DFT results

## BaAl2S4 (Ama2)
DFT (LDA) results
remark: doubtful
reciprocal of the direction-averaged inverse hole effective mass: 1.189 m0

## orthorhombic KCuS (Cmcm)
hybrid DFT (HSE06) results
E_form: -0.84 eV/atom

## hexagonal Mg2HgO3 (P-6m2)
MACE-MPA-0 (machine-learned potential) results
lowest zone-center optical phonon frequency (negative if imaginary): -161.0 1/cm

## hexagonal VCrIr3Mn3 (P-6m2), +1% uniaxial strain parallel to [11-20]
DFT-PBEsol results
volume per atom: 12.3 Å^3/atom